Task: estimate the rev-vdW-DF2 result for a nanosheet of GeBi₂SeTe₃ (remark: doubtful).
Answer: CBM depth below vacuum 4.63 eV

Task: estimate the PBE+D3 result for a sheet of InSbTe3 (two layers, turned 180°, Te over a deeper Te) (remark: doubtful).
Answer: CBM depth below vacuum 4.32 eV

Q: What does PBE+D3(BJ) give for a nanosheet of MoS₂ (bilayer, 180° twist, S on top of S)?
A: The CBM depth below vacuum is 4.15 eV.

Task: estimate the DFT-LDA result for a nanosheet of ordered InSe₀.₅S₀.₅ (remark: doubtful).
Answer: CBM depth below vacuum 4.95 eV

Q: What does PBE+D3(BJ) give for a nanosheet of ordered In₀.₅Ga₀.₅S (remark: doubtful)?
A: The CBM depth below vacuum is 4.59 eV.

Q: What does revTPSS give for a sheet of HfSe2 (two layers, parallel, Se over Hf)?
A: The CBM depth below vacuum is 5.15 eV.

Q: What does HSE06 hybrid DFT give for a sheet of MoTe2 (two layers, parallel, Te over Te)?
A: The CBM depth below vacuum is 3.65 eV.

Q: What does HSE06 hybrid DFT give for a sheet of InSe?
A: The CBM depth below vacuum is 4.05 eV.